ZnSe (zinc monoselenide), interstitial W (Wᵢ)
functional: DFT-HSE06
remark: a lower state may be missing; this method missed its lab check on levels
zero-phonon line for hole capture in charge state +1: 1.55 eV
Franck–Condon shift for hole capture at charge +1: 0.30 eV
mean energy of the phonons coupled to hole capture by a centre of charge +1: 23 meV
lower bound on the Huang–Rhys factor S for hole capture in charge state +1: 13.3
classical NMP hole-capture barrier (initial charge state +1): 1.30 eV
E_em (radiative h⁺ capture, initial charge +1): 1.25 eV